Computed values

the aluminum silicate model compound Si(OH)3-OAl(OH)2(H2O) undergoing Si–O cleavage by H3PO4 in aqueous medium (3 additional explicit water molecules, 1 M etchant, associative mechanism) was studied in ωB97M-V/SMD//B3LYP-D4 (remark: this method missed its lab check; the change with temperature is unreliable; the metal has fewer neighbors than in many solids, so may react far more easily than its film; the metal may hold too few waters; forms with a further bridge, which can be much lower, were left out), where its Gibbs free energy barrier at 160 °C (largest rise from the reactants or any preceding minimum) equals 72.9 kJ/mol and its log10(k_Eyring/s⁻¹) per bond at 160 °C with 1 mol/L etchant equals 4.2.